Compound	Space group	Method	Bulk modulus [GPa]
cubic ZnMn$_{2}$S$_{4}$	No. 227	r2SCAN	83
orthorhombic iridium(IV) selenide	No. 62	r2SCAN	99
CoO₆Sr₂Ta	Fm-3m	r2SCAN+U	191
cubic Ca$_{3}$Cr$_{2}$Ti$_{3}$O$_{12}$	No. 230	r2SCAN+U	132
Mg2ZrZn6	P6/mmm	r2SCAN	79
tetragonal BaPdZnSb$_{2}$	No. 129	r2SCAN+rVV10	67
Mg4Ir7P6	Im-3m	r2SCAN	196
tetragonal La$_{3}$Co$_{2}$B$_{2}$N$_{3}$	No. 139	r2SCAN	161